r2SCAN molecular dynamics run on hydrogen-terminated silicon (111) surface (one H per topmost atom) after uptake of 2.6 HCl per square nanometer, recoil ejection of Cl from the surface, T = 0 K, cell area A = 1.15 nm², E_recoil = 3.997 eV, outward and ⊥ surface, outermost Cl bound to 1 surface Si, single trajectory finished: restoring force on Cl at 281.07 fs = 0.77 eV/Å